Simulation summary

According to DFT-r2SCAN, tetragonal Ag$_{2}$InF$_{6}$ (P4$_{2}$/mnm) has a spin wave stiffness of 439 meV Å² and an exchange stiffness of 1.3 pJ/m.
At the DFT-r2SCAN level, Au-197 Moessbauer spectrometry of monoclinic Pd$_{4}$AuSb (C2/m) shows a quadrupole splitting (Au) of 1.45 mm/s, a field gradient Vzz (Au) of 13.7 ×10²¹ V/m² and a field gradient's asymmetry (Au) of 0.02.